DFT results

bixbyite In₂O₃ (Ia-3, cubic), beryllium dopant on an indium site (Be_{In}), charge 0, spin 1/2, on the In site with 6 O at a mean 2.19 Å, about C1 symmetry, nucleus: In with 6 O at 2.18 to 2.20 Å, 3.7 Å from the atom with the most spin by r2SCAN on HSE06 geometries (remark: a lower, rearranged state exists; the isotropic part lacks core polarization) => indium-115 isotropic HFC constant -18.5 MHz, ¹¹⁵In anisotropic HF coupling A_aniso (A∥ = A_iso + 2A_aniso) -0.60 MHz